Computed values

formula & space group & case & theory & remark & ionization energy [eV] \\
\hline
RbCl2F & P4/mmm & (110) surface, 16.8 Å film & PBEsol & - & 6.1 \\
SiP & R3m & 2D slab, 2-layer & LDA & - & 5.8 \\
Sn3GeO8 & Immm & (001) surface, 10.0 Å film & PBEsol & - & 7.2 \\
ZrReS$_{4}$ & - & point defect Bi$_{\mathrm{Re}}$ in a sheet, 1 out of 6 & r2SCAN+SOC & - & 5.9 \\
Ni$_{2}$PtF$_{8}$ (100) & C2/m & d$_{slab}$ = 9.2 Å & HSE06 & not the ground state & 8.6 \\
AgCdGaTe$_{3}$ (010) & Cm & d$_{slab}$ = 6.7 Å & PBEsol & - & 5.1 \\
CuCdAlTe3 & Cm & (010) surface, 8.7 Å film & HSE06 & - & 5.6 \\
Ba2CN2Br2 & C2/m & (010) surface, 6.9 Å film & r2SCAN+SOC & - & 4.6 \\
YScInN$_{3}$ (010) & Pmmn & d$_{slab}$ = 9.4 Å & LDA & - & 4.2 \\
Lu$_{2}$Zr$_{2}$O$_{7}$ (010) & C2/m & d$_{slab}$ = 9.2 Å & EV93 & - & 5.5 \\
ordered Hf$_{0.75}$Ti$_{0.25}$S$_{0.5}$Se$_{1.5}$ & C2 & 2D slab, 2-layer & HSEsol & - & 6.1 \\
Cs$_{2}$AgRhF$_{6}$ (110) & Fm$\bar{3}$m & d$_{slab}$ = 9.3 Å & HSE06 & - & 6.5 \\
InGa2P3 & C2 & (100) surface, 5.9 Å film & HSE06 & - & 5.7 \\
ordered ZnSn$_{0.5}$Si$_{0.5}$As$_{2}$ (100) & I$\bar{4}$2m & d$_{slab}$ = 14.2 Å & HSE06 & - & 5.4 \\
TaMoReS6 & Cm & sheet, 1 layer & BEEF-vdW & - & 5.9 \\
Rb3LaCl6 & C2/m & (010) surface, 8.0 Å film & HSE06 & - & 7.6 \\